First-principles data

formula	symmetry	case	theory	reflectance R at λ = 589 nm [%]	refractive index n (λ = 589 nm)	extinction coefficient at 589 nm	refractive index n (λ = 193 nm)	extinction coefficient at 193 nm
Sr₂MnZnO₂SeS	P3m1, trigonal	(1,1) superlattice	N12-SX	13.72	2.177	0.000	2.533	0.955
CdNiSn2N4	I-4	1 + 1 superlattice	PBEsol	26.67	2.768	0.950	2.001	1.262